We ran r2SCAN+U on monoclinic RhCuAsO₆ (Cc, no. 9) and found that its occupation n_3d per Cu atom is 9.1, its band center ε_3d − E_VBM of occupied Cu states is -3.95 eV, its occupation n_4d per Rh atom is 6.8, its band center ε_4d − E_VBM of occupied Rh states is -3.78 eV, its occupation n_4s per As atom is 0.7 and its band center ε_4s − E_VBM of occupied As states is -9.85 eV.